Calculated properties

Compound, Space group, Case, Functional, Result
SrCuW2O8 (strontium copper tungsten oxide), "P-1, triclinic", "Ba-on-Sr substitution (BaSr), 1 in every 4 substituted", r²SCAN+rVV10, calculated largest spacing between adjacent energy levels near the Fermi level 1.359 eV; calculated highest occupied to lowest unoccupied eigenvalue gap 1.007 eV
ordered Hf0.75Ti0.25SSe, "Pm, monoclinic", -, HSE06+D3, calculated energy gap 0.94 eV
Ba-Au-Ag-Sn compound Ba2AuAg3Sn4, "P-4m2, tetragonal", "Pd-on-Au substitution (PdAu), 1 in every 4 substituted", r²SCAN, N(E) within ~0.4 eV of EF 0.465 states/eV per atom
Sc-Ir-Ga compound Sc5Ir4Ga, "P4/mmm, tetragonal", "(110) surface, thickness t = 4.5 Å", HSE, calculated energy gap 0.00 eV
ScNbGe, P4/nmm, "(001) surface, 22.1 Å film", DFT-LDA, calculated energy gap 0.00 eV
Au2Cu3, -, "(001) film, about 15 Å thick, with Ag for the outermost Au", MS0, N(E) within ~0.2 eV of EF 0.319 states/eV per atom
BiGaO3 (bismuth gallium oxide), "R-3, rhombohedral", "(11-20) surface, thickness t = 10.3 Å", r²SCAN, calculated smallest direct gap 3.275 eV
Cu2TlAlS4 (copper thallium aluminum sulfide), "I-4, tetragonal", -, r²SCAN, electron effective mass m* 0.12 m_0